When B1 In1 N2 [Cm, No. 8] is calculated with PBE, the hole mass (harmonic mean over directions) is 0.351 m_e.

We ran PBEsol on Ga1 N6 Sc5 [C2/m, No. 12] (remark: doubtful: the gap is so narrow that the bands may be inverted) and found that its hole mass (harmonic mean over directions) is 0.427 m_e.